DFT results

Co4MgGe in P-6m2, hexagonal
functional: WC
total magnetic moment per atom: 0.67 μB/atom

MnAs in Pnma, -1% biaxial strain in the (001) plane
functional: DFT-LDA
total magnetic moment per atom: 0.84 μB/atom
measured: unstrained MnAs (phase not stated): saturation moment per atom 1.7 μB (saturation moment at 0 K)